Calculated properties

crystal & symmetry & system & functional & remark & result \\
\hline
Al(CH2CHCH2)I2 adsorbed on Al-terminated NiAl(100) & - & - & optB88-vdW//rev-vdW-DF2 & the same calculation in rev-vdW-DF2 missed its lab check & E$_{ad}$ (negative = bound) -3.83 eV; formation energy relative to Al(s), CH$_{4}$(g), HI(g) and H$_{2}$(g) -2.63 eV \\
C & Fd$\bar{3}$m, #227 & substitutional N complexed with substitutional S (N$_{\mathrm{C}}$–S$_{\mathrm{C}}$), charge 0, spin 1/2, about Cs symmetry, nucleus: S with 3 C at 1.67 to 1.77 Å, part of the defect and with the most spin & r2SCAN on HSE06 geometries & this charge is never the stable one; the isotropic part lacks core polarization & isotropic ³³S hyperfine constant 11.7 MHz; dipolar part T of the ³³S hyperfine tensor (A∥ = A$_{iso}$ + 2T) 20.8 MHz \\
wurtzite GaN & P63mc & W on Ga's site, charge +3 & HSE06 (partly with r2SCAN force constants) + T-matrix & not checked against measurements; the defect's scattering is probably a little low; a charged defect's resonance can depend on the cell's size; from a small supercell, whose images affect the defect strongly & lowest resonance frequency of phonon scattering from scattering phase shifts, sharp and broad resonances alike 3.9 THz \\
gaseous VCl3(NHMe) & - & name: trichloro(methylamido)vanadium & G0W0@ωB97X-D3(BJ)//ωB97X-D3(BJ) & not checked against measurements & binding energy of occupied level 13 counted down from the HOMO, degenerate levels counted once 13.5 eV; binding energy of occupied level 14 counted down from the HOMO, degenerate levels counted once 15.6 eV; binding energy of occupied level 15 counted down from the HOMO, degenerate levels counted once 15.9 eV; binding energy of occupied level 16 counted down from the HOMO, degenerate levels counted once 17.4 eV; binding energy of occupied level 17 counted down from the HOMO, degenerate levels counted once 22.6 eV; binding energy of occupied level 18 counted down from the HOMO, degenerate levels counted once 24.6 eV \\
bilayer of MoSiGeN4 (N-Ge-N-Mo-N-Si-N from the bottom) on MoSiGeN4 (N-Si-N-Mo-N-Ge-N from the bottom) in AbBcBbA CbBaBbC stacking & - & sites lettered from the bottom, anions in capitals & LDA & not checked against measurements & energy relative to AbBcBbA BaAcAaB stacking 36.06 meV per unit cell; distance from the top atomic plane of the lower layer to the bottom atomic plane of the upper layer 3.009 Å; rigid-layer shear mode frequency 8.6 cm⁻¹; rigid-layer LBM frequency 22.4 cm⁻¹ \\
TiAlN2 & I41/amd & Ar trapped at a vacancy of Al, Ar next to 6 N and 3 Ti and 5 Al, one Ti atom moved from its own site to a site of Al, including the vacancy's formation, Ar taken from Ar gas, removed Al referred to the pure element & r2SCAN & not checked against measurements & solution energy E$_{sol}$ excluding zero-point energy 9.81 eV; zero-point-corrected energy of solution ΔE$_{sol}$ 9.87 eV \\
4H-SiC & - & Sc substituting for Si complexed with vanadium substituting for Si, 4H polytype, charge -1, spin 1/2, on the quasi-cubic site of Si and the quasi-cubic site of Si, about C1 symmetry, nucleus: Si with 4 C at 1.82 to 1.89 Å, 3.14 Å from the atom with the most spin & DD-PBE0 on HSE06 geometries & the isotropic part lacks core polarization & Fermi-contact hyperfine coupling a for silicon-29 -32.8 MHz; ²⁹Si anisotropic hyperfine parameter b (with A∥ = a + 2b) -2.15 MHz \\
a single Mg adatom at a close-packed step of Ag(100) & - & - & RPBE & - & energy change for attachment to the step from the lower terrace, relative to the terrace site -0.289 eV \\
interstitial hydrogen near the interface between amorphous ZrO$_{2}$ and the underlying amorphous Al$_{2}$O$_{3}$ & - & 0.3 Å into the amorphous Al2O3 from interface 2, bonded to 1 O at charge +1, bonded to 2 Zr at charge -1 & HSE06 & one site in one model; a metastable level; the H stays a proton, with its electrons on the stack's own atoms; its depth differs with its charge; this method missed its lab check; includes rebonding & E − E$_{V}$ of amorphous ZrO$_{2}$ for the vertical 0 → +1 transition 3.38 eV; relaxation energy after the vertical transition from charge 0 to +1 1.43 eV; ΔQ (+1/0) 12.4 amu^½ Å \\
In-Zn-O in the amorphous phase (In:Zn at. ratio 1:2) & - & O atom (bonded to 1 In and 3 Zn; 3.35 Å from the defect) at an O vacancy (charge 0; the missing O was bonded to 2 In and 2 Zn; nearest metals In at 1.8 Å, Zn at 1.8 Å, Zn at 2.5 Å, In at 2.7 Å and Zn at 3.1 Å) & r2SCAN & not checked against measurements; a learned potential made the glass; with the core hole its sign may differ & initial-state contribution to the O 1s binding energy shift from the average over O atoms in the defect-free film 0.11 eV; O 1s binding energy shift in the initial-state approximation, relative to the same atom without the defect 0.05 eV \\
interstitial oxygen near the interface between amorphous La$_{2}$O$_{3}$ and the underlying amorphous SiO$_{2}$ & - & 1.8 Å into the amorphous La2O3 from interface 1, bonded to 4 La at charge +2, bonded to 4 La at charge -2 & HSE06 & one site in one model; a metastable level; includes a wider rearrangement of the stack; the defect moves or rebonds away from this site; not converged with the cell's size; this method missed its lab check & (0/-1) charge transition level above the VBM of amorphous La$_{2}$O$_{3}$ 2.47 eV; conduction band minimum of amorphous La$_{2}$O$_{3}$ minus the (0/-1) charge transition level 2.25 eV; (0/-1) charge transition level above the VBM of amorphous SiO$_{2}$ 4.55 eV; conduction band minimum of amorphous SiO$_{2}$ minus the (0/-1) charge transition level 2.92 eV; (-1/-2) charge transition level above the VBM of amorphous La$_{2}$O$_{3}$ 1.12 eV; conduction band minimum of amorphous La$_{2}$O$_{3}$ minus the (-1/-2) charge transition level 3.61 eV \\
clean (0001) face of hexagonal-phase La$_{2}$O$_{3}$ & - & reaction La(acnac)* + Hacnac(g) → La(acnac)2* + H* (on O) (acnac = 4-iminopent-2-en-2-olate) at a top La atom (originally bonded to 6 O), 1.20 nm² cell & ωB97M-V//r2SCAN+rVV10 & not checked against measurements; crowded by its periodic images & ΔE of ligand uptake -1.90 eV \\